First-principles data

(101) Cu4Pt5Mo surface in P4/mmm, 8.2 Å thick film by AM05 -> calculated energy band gap 0.00 eV
HgGa4As4S in R3m, (11-20) surface, 6.0 Å film by HSEsol -> calculated energy band gap 1.19 eV
Sn6AuNi in R-3 by SOGGA -> calculated energy band gap 0.00 eV
(001) CuMg2As2O8 surface in P-1, 18.6 Å thick film by HSE06 -> calculated energy band gap 4.07 eV
Rh2ScSi in I4/mmm by HSE06 -> calculated energy band gap 0.00 eV
PtHf2S2Se4 in Cm by r2SCAN+D3(BJ) -> calculated energy band gap 1.00 eV
BSe in R3m, two-dimensional crystal, N = 4 layers by TASK -> calculated energy band gap 2.82 eV
Sn5Mg2 in P4/mbm by WC -> calculated energy band gap 0.00 eV